Simulation summary

| formula | case | theory | remark | Hf 4f7/2 binding energy (referenced to the vacuum level of the adsorbate-free surface, calibrated to one measured line) [eV] |
|---|---|---|---|---|
| OH-terminated amorphous HfO2 (6.7 OH nm⁻²) | surface Hf atom (bonded to 6 O, and to O of the adsorbate; 3.2 Å below the adsorbate-free surface's top heavy atom) beside intact adsorbed SiMe3(OEt), 0.84 nm⁻² coverage | r2SCAN ΔSCF on r2SCAN+rVV10 geometries | its lab check passed, but had no case like this; one small patch, and a learned potential made the glass; its calibration, in a metal, may not carry over; less sure for a transition metal in a compound | 20.85 |